The (010) facet of AcLaO2Te (#63) was studied in r2SCAN+rVV10 (remark: may be polar), where its surface energy equals 1.73 J/m2.

Within r2SCAN, Mo3FeNi2N (Fd-3m) is found to have a density of 9.38 g/cm³, an energy above competing phases of 38 meV/atom, a cohesive energy of 5.29 eV/atom and a states at Fermi level of 0.78 per eV per atom.

The (01-15) facet of Al2BiYO6 (#146) was studied in r2SCAN, where its surface energy equals 1.41 J/m2.

Within r2SCAN, defect chalcopyrite Ga2MnS4 is found to have a density of 3.50 g/cm³, an energy above competing phases of -17 meV/atom and a cohesive energy of 3.88 eV/atom. As measured, Ga2MnS4 (α, C2/c) has a density of 3.6 g/cm³ (X-ray density).

Within r2SCAN, of the electrons alone, at long wavelengths, SnO (P63mc) is found to have a birefringence of 0.943 and a refractive index of 2.531. In the lab, SnO (P4/nmm) shows a refractive index of 2.78 (at 589 nm).

ordered Hg0.5Cd0.5SiAs2 (#82) (wavelength: 940, thickness: 600, diameter: 5, bias: 1.2, gap: HSE06, bands: hse06) was studied in AMSET (on HSE06's bands), where its mobility of electrons in the photodiode equals 1836.8 cm²/(V s) and its mobility of holes in the photodiode equals 266.9 cm²/(V s).

Within HSE06, MgP8N14 (#63) is found to have a net magnetic moment of 0.00 μB/atom.

Ti6O11 (#1) was studied in r2SCAN+U, where its bulk modulus equals 193 GPa.

The (011) surface of Rb4Ba3Bi(CO3)4SeF3 (Pmm2) was studied in r2SCAN+rVV10 (remark: may be polar), where its surface energy equals 0.44 J/m2.

VAlCa2O6 (#14) was studied in r2SCAN+rVV10, where its density equals 4.15 g/cm³, its energy above competing phases equals 25 meV/atom and its cohesive energy equals 6.20 eV/atom.

Within r2SCAN, Zn3SnSb4 (I-42m) is found to have a density of 5.66 g/cm³, an energy above competing phases of 71 meV/atom, a cohesive energy of 2.25 eV/atom and a states at Fermi level of 0.51 per eV per atom.

zincblende AlN was studied in r2SCAN, where its electronic permittivity by r2SCAN equals 4.25. Experimentally, it has an electronic permittivity of 4.2 (zinc blende).

Within PBEsol, IrGaSr2AsO3 (#129) is found to have a formation energy of -1.93 eV/atom.

Within strained cells' levels (r2SCAN, without spin-orbit coupling), PdBr2 (#58) (temperature: 600, bands: hse06, carriers: electrons, doping: 19) is found to have an electrons' deformation potential of 0.5 eV.

Within r2SCAN+U, VCo2O4 (#76) is found to have a bulk modulus of 178 GPa.

ZnNiMn (#63) was studied in r2SCAN, where its volume equals 12.5 Å³/atom.

Within r2SCAN+U, Ni3GeO5 (P-31m) is found to have a volume of 12.6 Å³/atom.

Cu3O5B (#14) was studied in r2SCAN+U, where its density equals 5.19 g/cm³ and its energy above competing phases equals 46 meV/atom.

Within r2SCAN, chalcopyrite CaGeN2 is found to have a formation energy of -0.80 eV/atom.

Within Eliashberg theory (on r2SCAN's linear response, with PBEsol's spin-orbit correction), InNb5TaSb (#99) is found to have a Sommerfeld coefficient γ in r2SCAN, with any correction for spin-orbit coupling of 21.53 mJ/(mol K²), a superconducting temperature by anisotropic Eliashberg theory in r2SCAN, with any correction for spin-orbit coupling of 1.5 K, an electron-phonon coupling λ of 0.50, a superconducting temperature by isotropic Eliashberg theory of 1.2 K, a spread of the superconducting gap over the Fermi surface in r2SCAN, with any correction for spin-orbit coupling of 66 % and a London penetration depth without defects in r2SCAN, with any correction for spin-orbit coupling of 68 nm.

Within r2SCAN+rVV10, the (10-11) facet of ordered PtSn0.25Ge0.75Te (#146) (remark: may be polar) is found to have a surface energy of 1.07 J/m2.

CuHgZnAlS4 (I-4) (carriers: electrons) was studied in PBEsol, with HSE06's band energies, where its electron mobility from full matrix elements, along the best axis equals 350 cm²/(V s), its electron mobility in the basal plane, where the crystal is tetragonal, trigonal or hexagonal equals 350 cm²/(V s), its electron mobility along c, where the crystal is tetragonal, trigonal or hexagonal equals 330 cm²/(V s), its weighted electron mobility, the mobility times the density-of-states mass to the power 3/2 equals 33 cm²/(V s), its momentum relaxation time of electrons equals 43 fs and its size of the Seebeck coefficient with 10¹⁸ electrons per cm³, by that model equals 260 μV/K.

Cd4Nd (#74) was studied in r2SCAN, where its density equals 8.11 g/cm³ and its states at Fermi level equals 0.59 per eV per atom.

Within HSE06, on the structure from r2SCAN+U, MoTiGdCaO6 (#4) is found to have an electronic permittivity of 5.64.